First-principles data

According to HSE06 on r2SCAN geometries, an O atom (bonded to 3 Ga; 3.54 Å from the defect) at interstitial H (charge -1; as a hydroxyl; nearest metals Ga at 2.4 Å, Zn at 2.7 Å, In at 2.7 Å, In at 2.9 Å and Ga at 2.9 Å) in low-density amorphous InGaZnO4 (4.75 g/cm³) (remark: such values missed their lab check; a learned potential made the glass; it may ionize in a larger cell; metals trap two of the electrons, and in HSE06 such forms are almost never as stable as charge +1) has a nuclear quadrupole coupling constant C_Q of ¹⁷O of 5.72 MHz.